Computed values

compound & symmetry & theory & calculated band gap [eV] \\
\hline
YHfIn$_2$ & P4/mmm & DFT (PBEsol) & 0.00 \\